Computed values

1. CaSiP2 [P212121]: r2SCAN, quasi-harmonic to first order thermal expansion along c at 300 K by r2SCAN 7.6 10⁻⁶/K